orthorhombic BaPtZn₂ (space group Cmcm) by the Boltzmann equation for a metal (on r2SCAN's electron-phonon coupling, with PBEsol's spin-orbit correction) -> electron mean free path λ at room temperature (r2SCAN, with any SOC correction) 5.7 nm, ρ_ph(300 K) from r2SCAN with any SOC correction 38.33 μΩ·cm, electrical resistivity of a square nanowire 8 nm wide at room temperature (r2SCAN, with any SOC correction) 39.1 μΩ·cm, Drude relaxation time at room temperature 8.7 fs, resistivity anisotropy ρ_max/ρ_min (r2SCAN, with any spin-orbit correction) 3.06, r2SCAN electron-phonon resistivity at room temperature in the lowest-resistivity direction, including any SOC correction 27.66 μΩ·cm
matlockite-type gadolinium oxychloride by r2SCAN meta-GGA -> density ρ 6.62 g cm⁻³, E_compound − E_competing phases -155 meV/atom, cohesion energy 6.10 eV/atom